Within SevenNet-0 (machine-learned potential), Ag substituting for Cu in Sc4PtCu2Al in R-3m (1 in 8) is found to have a substitution energy of -0.01 eV.

orthorhombic Cl3 Cs2 Cu1 I3 Mn1 in Fmm2 was studied in r2SCAN+rVV10, where its E_form equals -1.48 eV per atom.

Within HSE06+D3(BJ), a nanosheet of monoclinic Cl1 S1 V1 in C2/m (1-layer slab) (remark: doubtful: the cells may be in different spin or electronic states, so their differences needn't come from the stated change) is found to have a calculated bandgap of 1.70 eV.

Within r2SCAN0, monoclinic Fe2 O7 P2 in P2_1/c (remark: doubtful) is found to have a calculated maximum gap around the Fermi energy of 5.258 eV.

NiIr2Si2 in C2/m was studied in HSE06, where its calculated bandgap equals 0.00 eV.

spinel CdIn2O4 in Fd-3m was studied in HSE06, where its K_0 equals 148 GPa.

an orthorhombic Rh2 Ta1(010) slab in Cmcm (11.9 Å thin film) was studied in WC, where its DOS within ~0.2 eV of E_F equals 0.780 states/eV per atom.

Within LDA, an α-Mg2C3(100) slab (15.8 Å thin film) (remark: doubtful: it includes the strain energy of another functional's geometry) is found to have a surface energy σ of 1.57 J m⁻².